Crystal, Case, Method, Remark, Initial-state In 1s binding energy relative to the average for indium in the defect-free film [eV], Defect-induced initial-state shift in the In 1s binding energy of the same atom [eV]
a-In–Ga–Zn–O with cation ratio In:Ga:Zn = 10:1:1, "In atom (bonded to 5 O; 2.26 Å from the defect) at an O vacancy holding one H (charge -1; as H on metal; the missing O was bonded to 3 In and 1 Zn; nearest metals In at 1.7 Å, In at 2.0 Å, In at 2.3 Å, In at 3.5 Å and In at 3.9 Å)", r2SCAN, "not checked against measurements; a learned potential made the glass; it may ionize in a larger cell; metals trap two of the electrons, and in HSE06 such forms are almost never as stable as charge +1; without the cell's charged background, about 0.2 eV higher per unit of positive charge; with the core hole its sign may differ", 0.13, 0.32
In₂O₃ in the amorphous phase, "In atom (bonded to 5 O; 3.74 Å from the defect) at an O vacancy holding one H (charge +1; as H on metal; the missing O was bonded to 3 In; nearest metals In at 1.9 Å, In at 2.3 Å, In at 2.4 Å, In at 3.4 Å and In at 4.0 Å)", r2SCAN, "not checked against measurements; a learned potential made the glass; without the cell's charged background, about 0.2 eV higher per unit of positive charge; with the core hole its sign may differ", -0.06, 0.17
amorphous InGaZnO₄ with a low mass density of 5.53 g cm⁻³, "In atom (bonded to 5 O; 3.38 Å from the defect) at interstitial H (charge -1; as H on metal; nearest metals Zn at 1.6 Å, Zn at 1.7 Å, In at 3.2 Å, In at 3.4 Å and Zn at 3.4 Å)", r2SCAN, "not checked against measurements; a learned potential made the glass; usually not the lowest form at this charge; without the cell's charged background, about 0.2 eV higher per unit of positive charge; with the core hole its sign may differ", 0.10, 0.09
amorphous In-Zn oxide (In:Zn = 5:1), "In atom (bonded to 6 O; to 5 O without the defect; 3.98 Å from the defect) at interstitial H (charge +1; as a hydroxyl; nearest metals In at 2.4 Å, In at 2.5 Å, In at 2.6 Å, In at 2.8 Å and In at 3.3 Å)", r2SCAN, "not checked against measurements; a learned potential made the glass; without the cell's charged background, about 0.2 eV higher per unit of positive charge; with the core hole its sign may differ", 0.21, -0.04
amorphous ternary oxide containing indium and zinc in a mole ratio of 1 to 1, "In atom (bonded to 6 O; 3.26 Å from the defect) at interstitial H (charge -1; as H on metal; nearest metals Zn at 1.7 Å, In at 1.8 Å, In at 3.1 Å, Zn at 3.1 Å and In at 3.3 Å)", r2SCAN, "not checked against measurements; a learned potential made the glass; usually not the lowest form at this charge; includes a lasting rearrangement of the glass; without the cell's charged background, about 0.2 eV higher per unit of positive charge; with the core hole its sign may differ", -0.48, -0.29
a-In–Ga–Zn–O with cation ratio In:Ga:Zn = 4:1:1, "In atom (bonded to 6 O; 4.00 Å from the defect) at an O vacancy holding one H (charge +1; as H on metal; the missing O was bonded to 1 In and 2 Ga; nearest metals Ga at 1.8 Å, In at 2.3 Å, Ga at 2.7 Å, In at 3.6 Å and In at 3.6 Å)", r2SCAN, "not checked against measurements; a learned potential made the glass; without the cell's charged background, about 0.2 eV higher per unit of positive charge; with the core hole its sign may differ", -0.47, -0.41
amorphous ternary oxide containing indium and zinc in a mole ratio of 2 to 1, "In atom (bonded to 5 O; 3.34 Å from the defect) at an O vacancy (charge +2; the missing O was bonded to 1 In and 3 Zn; nearest metals Zn at 2.0 Å, Zn at 2.0 Å, Zn at 2.3 Å, In at 2.7 Å and In at 3.3 Å)", r2SCAN, "not checked against measurements; a learned potential made the glass; without the cell's charged background, about 0.2 eV higher per unit of positive charge; with the core hole its sign may differ", -0.17, -0.03
amorphous ternary oxide containing indium and gallium in a mole ratio of 2 to 1, "In atom (bonded to 6 O; 3.45 Å from the defect) at interstitial H (charge +1; as a hydroxyl; nearest metals In at 2.6 Å, In at 2.6 Å, In at 2.9 Å, In at 3.2 Å and Ga at 3.4 Å)", r2SCAN, "not checked against measurements; a learned potential made the glass; without the cell's charged background, about 0.2 eV higher per unit of positive charge; with the core hole its sign may differ", -0.28, 0.05
a-In–Ga–Zn–O with cation ratio In:Ga:Zn = 3:1:1, "In atom (bonded to 5 O; to 6 O without the defect; 2.47 Å from the defect) at an O vacancy holding one H (charge +1; as H on metal; the missing O was bonded to 2 In, 1 Ga and 1 Zn; nearest metals Ga at 1.9 Å, In at 2.4 Å, In at 2.5 Å, Zn at 2.6 Å and In at 3.4 Å)", r2SCAN, "not checked against measurements; a learned potential made the glass; without the cell's charged background, about 0.2 eV higher per unit of positive charge; with the core hole its sign may differ", -0.28, 0.04
a-In–Ga–Zn–O with cation ratio In:Ga:Zn = 4:2:3, "In atom (bonded to 7 O; to 6 O without the defect; 2.84 Å from the defect) at interstitial H (charge +1; as a hydroxyl; nearest metals In at 2.7 Å, Ga at 2.7 Å, In at 2.8 Å, In at 2.8 Å and Ga at 3.2 Å)", r2SCAN, "not checked against measurements; a learned potential made the glass; without the cell's charged background, about 0.2 eV higher per unit of positive charge; with the core hole its sign may differ", 0.37, 0.32
amorphous In-Ga-Zn oxide (In:Ga:Zn = 2:2:1), "In atom (bonded to 5 O; 3.07 Å from the defect) at interstitial H (charge +1; as a hydroxyl; nearest metals In at 2.4 Å, In at 2.6 Å, Ga at 2.7 Å, In at 3.1 Å and In at 3.3 Å)", r2SCAN, "not checked against measurements; a learned potential made the glass; includes a lasting rearrangement of the glass; without the cell's charged background, about 0.2 eV higher per unit of positive charge; with the core hole its sign may differ", -0.03, -0.06
amorphous In-Ga-Zn oxide (In:Ga:Zn = 1:1:2), "In atom (bonded to 6 O; 3.52 Å from the defect) at an O vacancy holding one H (charge +1; as H on metal; the missing O was bonded to 2 In and 2 Zn; nearest metals In at 1.9 Å, Zn at 2.5 Å, In at 2.6 Å, Zn at 3.0 Å and Zn at 3.4 Å)", r2SCAN, "not checked against measurements; a learned potential made the glass; without the cell's charged background, about 0.2 eV higher per unit of positive charge; with the core hole its sign may differ", 0.11, 0.12